1. bare tetragonal SrTiO3(001), SrO-ended, etch step CH3F(g) → CH3 (on 1 O) + F (on 2 Sr) (CH3F breaking its C-F bond), 1.21 nm² cell: transition-state theory on RPBE//r2SCAN+rVV10 (remark: not checked against measurements) log10 of the pseudo-first-order rate constant in s⁻¹ per free site, from the gas at 1 Torr and 25 °C -29.1, log10 of the pseudo-first-order rate constant in s⁻¹ per free site, from the gas at 1 Torr and 250 °C -15.6, log10 of the pseudo-first-order rate constant in s⁻¹ per free site, from the gas at 1 Torr and 600 °C -8.2
2. bare anatase TiO2(101), etch step Cl2(g) → Cl (on 1 O) + Cl (on 1 Ti) (Cl2 breaking its Cl-Cl bond), 1.16 nm² cell: transition-state theory on r2SCAN+rVV10 (remark: not checked against measurements) log10 of the pseudo-first-order rate constant in s⁻¹ per free site, from the gas at 1 Torr and 25 °C -3.7, log10 of the pseudo-first-order rate constant in s⁻¹ per free site, from the gas at 1 Torr and 250 °C -1.1, log10 of the pseudo-first-order rate constant in s⁻¹ per free site, from the gas at 1 Torr and 600 °C 0.4, log10 of the rate constant (s⁻¹) from the adsorbed state at 25 °C -0.9, log10 of the rate constant (s⁻¹) from the adsorbed state at 250 °C 4.6, log10 of the rate constant (s⁻¹) from the adsorbed state at 600 °C 7.5
3. amorphous SiO$_2$ with a surface OH concentration of 4.1 × 10¹⁴ cm⁻², etch step (*O)3Si(OH) + H3PO4(g) → (*O)2Si(OH)(OPO(OH)2) + *OH (H3PO4 breaking the Si-O back bond), reacting Si initially has O nearest neighbors at 1.59, 1.62, 1.64 and 1.65 Å and loses its bond to the one at 1.65 Å, 1.45 nm² cell: transition-state theory on HSE06-D3(BJ)//r2SCAN+rVV10 (remark: r2SCAN+rVV10 missed its lab check on barriers; a higher saddle may lie on the way; one patch of a glass that a learned potential made; one site of one small amorphous model; the surface is metastable, as it has a lower form) common logarithm of the rate in s⁻¹ per empty site for crossing the barrier from the gas at 1 Torr and 600 °C 1.1, log10 of the rate constant in s⁻¹ for reaction from the adsorbed state at 25 °C -7.6, log10 of the rate constant in s⁻¹ for reaction from the adsorbed state at 250 °C 1.1, log10 of the rate constant in s⁻¹ for reaction from the adsorbed state at 600 °C 5.7
4. clean GaAs(111)B-2×2, reaction PH3(g) → PH2* + H* (dissociative adsorption) at two atoms of one trimer (bare As and bare As), 1.66 nm² cell: transition-state theory on rev-vdW-DF2//r2SCAN+rVV10 (remark: r2SCAN+rVV10 missed its lab check on barriers) lg(r/s⁻¹) per free surface site, gas → TS, 1 Torr, 400 °C -6.6, lg(r/s⁻¹) per free surface site, gas → TS, 1 Torr, 550 °C -4.8, lg(r/s⁻¹) per free surface site, gas → TS, 1 Torr, 700 °C -3.5, log10 of the rate constant in s⁻¹ from the adsorbed state at 400 °C 1.4